DFT results

With G₀W₀@HSE06, we obtain for Na5MgSnSb (P-6m2, no. 187) (start: HSE06) a least direct gap by G0W0 from HSE06 of 0.81 eV and an excess of the least direct gap over the band gap by G0W0 from HSE06 of 0.00 eV. With G₀W₀@HSE06, we obtain for KGeSiH (P3m1) (start: HSE06) a least direct gap by G0W0 from HSE06 of 2.16 eV and an excess of the least direct gap over the band gap by G0W0 from HSE06 of 0.04 eV. Experiment gives Mg2Sn (Fm-3m) a smallest direct gap of 1.2 eV. With G₀W₀@HSE06, we obtain for antifluorite dimagnesium stannide (start: HSE06) a least direct gap by G0W0 from HSE06 of 2.12 eV and an excess of the least direct gap over the band gap by G0W0 from HSE06 of 1.64 eV.